First-principles data

Calculations on rhombohedral BiAs₃Al₄O₁₂ (R3m, no. 160) with MACE-MPA-0 (machine-learned potential) yield an energy relative to the composition-weighted average of BiAlO₃ and AsAlO₃ in their R3m forms of 11.57 meV/atom.